Computed values

[r2SCAN+rVV10] CsLaIn4I8 [I-4, tetragonal]: magnetic moment per atom = 0.00 μB per atom
[r2SCAN+rVV10] ordered AlSb0.8P0.2 [R3m, rhombohedral]: magnetic moment per atom = 0.00 μB per atom
[optB86b-vdW] Cu2In2SnS5 [P1, triclinic]: magnetic moment per atom = 0.00 μB per atom
[r2SCANh] magnesium aluminate (MgAl2O4) [Imma, orthorhombic]: magnetic moment per atom = 0.00 μB per atom
[r²SCAN] K2SrBeI4Br2 [Cmc21, orthorhombic]: magnetic moment per atom = 0.00 μB per atom
[r2SCAN+U] nickel dioxide (NiO2) [R-3m, rhombohedral]: magnetic moment per atom = 0.00 μB per atom
[r2SCAN+rVV10] ZnSb2O4 [C2/m]: magnetic moment per atom = 0.00 μB per atom
[r²SCAN] Be12Si8BAsO24 [P-43m]: magnetic moment per atom = 0.00 μB per atom